First-principles data

Q: What does PET-OMat-S (machine-learned potential) give for AlSiCN(11-20) surface (No. 156) (6.2 Å thick film)?
A: The surface energy per unit area is 2.37 J m-2.

Task: estimate the r²SCAN result for ScAuZnAl(110) surface (No. 216) (6.8 Å thick film).
Answer: near-Fermi-level density of states (DOS, window half-width ≈ 0.2 eV) 0.542 states/eV per atom